(101)-oriented Ti₃IrRh₂ surface [#123], slab thickness = 8.4 Å
functional: HSE06
remark: doubtful: it includes the strain energy of another functional's geometry
surface energy γ: 2.21 J m-2

(101̄0)-oriented TaIrRh surface [#194], slab thickness = 3.8 Å
functional: r2SCAN
surface energy γ: 2.40 J m-2

(110)-oriented BaCrO₄ surface [#141], slab thickness = 5.6 Å
functional: r2SCAN
surface energy γ: 0.38 J m-2

Hf3RhCo2Al3 [P-62m], (10-10) surface, 5.9 Å film
functional: SevenNet-0 (machine-learned potential)
surface energy γ: 1.82 J m-2